Calculated properties

PET-OMat-S (machine-learned potential) run on Ni2ZnO4 (Cmcm) (remark: not the ground state) finished: structural energy difference relative to the I41/a form = 118.2 meV/atom